Simulation summary

When SeTe in C2/m, no. 12 is calculated with MN12-SX, the calculated band gap is 0.00 eV. Experimentally, Se0.5Te0.5 (alloy, P3121) has an optical gap of 0.75 eV (approximate, nominal composition, optical absorption). We ran MGGAC on Sc$_2$FeC$_2$ in C2/m, no. 12 and found that its density of states within about 0.2 eV of the Fermi level is 0.538 states/eV per atom, its spin polarisation near the Fermi level is -12.81 % and its largest spin moment on one atom is 2.092 μB. We ran mBEEF on TiPdSi in P$\bar{6}$2m, no. 189 and found that its density of states within about 0.2 eV of the Fermi level is 0.514 states/eV per atom and its energy relative to the Pnma structure is 40.18 meV/atom. We ran hybrid DFT (HSE06) on RbKC2 in Pmmn and found that its volume is 26.5 Å³/atom. When RbNa2MnO4 in I-4 is calculated with LDA+U, the largest spin moment on one atom is 1.826 μB. When Cd$_4$Zn$_3$S$_2$Se$_5$ in R3m, no. 160 is calculated with DFT (r2SCAN), the formation energy is -0.59 eV/atom. We ran DFT (PBEsol) on Cd$_2$FeHgTe$_4$ in Pmm2, no. 25 and found that its largest spin moment on one atom is 3.066 μB. We ran DFT (r2SCAN) on Pb$_2$ZnO$_2$Cl$_2$ in C2/m, no. 12 (in the Sn$_2$ZnO$_2$Cl$_2$ lattice) and found that its electron effective mass is 0.44 m_e.